Task: estimate the r2SCAN result for neutral interstitial carbon in CuMn2Ge2 in Pmma, no. 51 (30-site supercell).
Answer: displacement d_max of the most displaced host atom 0.452 Å

Task: estimate the HISS result for the (110) surface of Hf2CrRh in P4/mmm (6.8 Å film).
Answer: magnetic moment per atom 0.82 μ_B/atom